Calculations on inverse spinel nickel ferrite [P4122, no. 91] with r²SCAN+U yield a computed Eg (direct) of 2.45 eV.
With hybrid DFT (HSE06), we obtain for SbSCl [Pmc21] a computed Eg (direct) of 2.30 eV.